Simulation summary

According to GGA-PBEsol, the (100) facet of As2Ga4NP (space group I-42m) (thickness t = 5.3 Å) has an ionization energy of 4.91 eV.
At the BLYP+D3(BJ) level, the (110) facet of ordered Mg0.5Cd0.5Te (space group Pmc21) (thickness t = 11.9 Å) shows an ionization energy of 5.26 eV.